Computed values

ordered Hg<sub>0.5</sub>Cd<sub>0.5</sub>Se (space group P3m1), (11-20) facet, thickness t = 8.8 Å / PBE+D4 / ionization potential 5.60 eV
t-hafnia, (100) facet, thickness t = 8.8 Å / PBEsol (remark: doubtful: it includes the strain energy of another functional's geometry) / surface energy 1.58 J/m²
K<sub>2</sub>AgNbS<sub>4</sub> (space group Fddd) / PBE / energy of formation -1.02 eV per atom
Na2BrF (space group P4/mmm) / revPBE / mean electron mass 0.44 electron masses
InGaNAs (space group P3m1), (11-20) facet, thickness t = 7.4 Å / r2SCAN / ionization potential 4.88 eV
K<sub>2</sub>NaAu<sub>3</sub>Sb<sub>2</sub> (space group R-3m) / r2SCAN+D4 (remark: doubtful: it includes the strain energy of another functional's geometry) / energy of formation -0.42 eV per atom
rock-salt SnTe (space group Fm-3m), neutral Sn vacancy, 32-atom cell, Sn-rich / MACE-MPA-0 (machine-learned potential) / defect formation energy 0.64 eV
yttrium nickel borocarbide (space group I4/mmm), (100) facet, thickness t = 3.5 Å / PBE (remark: doubtful: it includes the strain energy of another functional's geometry) / surface energy 2.10 J/m²
WVSe<sub>4</sub> (space group P-6m2), Nb<sub>W</sub>, sublattice concentration 1/4 / LDA / density of states within about 0.4 eV of the Fermi level 0.498 states/eV per atom / spin polarisation near the Fermi level -11.10 % / net spin moment of the cell 2.747 μB / largest spin moment on one atom 0.643 μB
ordered Hf<sub>0.5</sub>Ti<sub>0.5</sub>O<sub>2</sub> (space group I-4m2), (100) facet, thickness t = 3.9 Å / PBEsol+U / electron affinity 3.40 eV
theta-aluminum oxide (space group C2/m), (100) facet, thickness t = 5.7 Å / MACE-MPA-0 (machine-learned potential) / surface energy 0.58 J/m² [experimental value: Al2O3 (phase not stated): mean surface energy 0.9 J/m²]
Mg<sub>2</sub>CdZn<sub>2</sub>S<sub>5</sub> (space group R3m), (11-20) facet, thickness t = 5.9 Å / PBEsol / surface energy 0.53 J/m²
ordered Hf<sub>0.5</sub>Zr<sub>0.5</sub>N (space group P4/mmm), neutral V<sub>N</sub> (next to 4 Hf and 2 Zr), (001) biaxial strain ε = +1%, 32-atom cell, relative to the pure elements / MACE-MPA-0 (machine-learned potential) / defect formation energy 3.11 eV
InAlNSb (space group R3m), neutral V<sub>N</sub>, supercell size: 28 atoms / LDA (remark: doubtful) / density of states within about 0.4 eV of the Fermi level 0.218 states/eV per atom
VTaO<sub>4</sub> (space group Cmmm) / PBEsol / lattice constant a 6.556 Å / lattice constant b 6.660 Å / lattice constant c 2.995 Å / density 7.514 g/cm³ / mean distance to the nearest neighbour 1.987 Å / shortest distance between two atoms 1.979 Å
hexagonal Mn<sub>3</sub>Ga (space group P6<sub>3</sub>/mmc), (0001) facet, thickness t = 4.2 Å / PBE (remark: doubtful) / mean distance to the nearest neighbour 2.383 Å / distance between the film's outermost nuclei 2.548 Å / shortest distance between two atoms 2.311 Å
A15 V<sub>3</sub>Ge (space group Pm-3n), Si<sub>Ge</sub>, sublattice concentration 1/8 / PBEsol / lattice constant a 4.700 Å / mean distance from the doped site to its 12 nearest neighbours 2.593 Å / change in volume per atom -0.425 %
LiAl<sub>3</sub>, slab cut parallel to the (100) plane, thickness of about 10 Å, with substitution of the outermost Al by Pb / PBE / mean distance to the nearest neighbour 2.768 Å / height between the outermost atoms 9.242 Å / distance from a replaced site to the nearest atom of the rest of the film 2.760 Å
CaBiS<sub>2</sub>F, Br<sub>S</sub> (4-fold site) in a sheet, dopant: Br, 25% / WC / computed gap between filled and empty levels 0.000 eV
geikielite (magnesium metatitanate), Sb<sub>Mg</sub>, sublattice concentration 1/8 / PBE / lattice constant a 5.147 Å / lattice constant c 14.16 Å / mean distance from the doped site to its 6 nearest neighbours 2.247 Å / change in volume per atom 2.919 %
M-yttrium tantalate (space group C2/c), Ca<sub>Y</sub>, sublattice concentration 1/4 / PBEsol (remark: doubtful) / net spin moment of the cell 0.336 μB / largest spin moment on one atom 0.038 μB
Janus PtSSe (space group P3m1) / LDA / mean Fermi velocity 4.153 10⁵ m/s
luzonite Al<sub>0.25</sub>Ga<sub>0.75</sub>As / PBE / density 4.659 g/cm³ / mean distance to the nearest neighbour 2.488 Å / lattice constant a 5.759 Å / mean distance from Ga to its 4 nearest neighbours 2.497 Å / mean distance from Al to its 4 nearest neighbours 2.483 Å
NbWTi2O8 (space group Cm), neutral F interstitial, 36-atom cell / r2SCAN / largest shift of a host atom 0.480 Å
manganese disulfide (space group Pa-3), (001) facet, thickness t = 8.2 Å / PBE (remark: doubtful) / work function 4.68 eV
CoNiGeSi<sub>3</sub> (space group R3m), (11-20) facet, thickness t = 5.8 Å / r2SCAN+SOC (remark: doubtful: it includes the strain energy of another functional's geometry) / surface energy 1.58 J/m²
HfZr<sub>3</sub>Ge<sub>4</sub>Si<sub>4</sub> (space group C222) / PBEsol / density of states within about 0.4 eV of the Fermi level 0.331 states/eV per atom / energy of mixing from ZrGeSi and HfGeSi in the F222 structure -0.393 meV/atom
SnGe9 (space group Cm), neutral Ge vacancy (site 3 of 9), 30-atom cell / PBEsol / mean outward shift of the defect site's first shell of neighbours -0.452 Å / largest shift of a host atom 0.530 Å
Zr<sub>3</sub>C<sub>2</sub>N (space group Immm) / PBEsol (remark: doubtful: it includes the strain energy of another functional's geometry) / energy of mixing from ZrN and ZrC in the Fm-3m structure -44.16 meV/atom
NiAs-type chromium antimonide, (10-10) facet, thickness t = 7.0 Å / LDA / density of states within about 0.2 eV of the Fermi level 0.511 states/eV per atom / largest spin moment on one atom 3.280 μB
Sn3Ge5 (space group P-43m) / r2SCAN (remark: doubtful: it includes the strain energy of another functional's geometry) / energy of formation 0.04 eV per atom
MgZnCl4 (space group Pc) / LAK (remark: doubtful: it includes the strain energy of another functional's geometry) / energy of mixing from ZnCl2 and MgCl2 in the Pna21 structure 1.227 meV/atom